- TiAg3NaS4 in P-43m: PET-OMat-S (machine-learned potential) incompressibility 34 GPa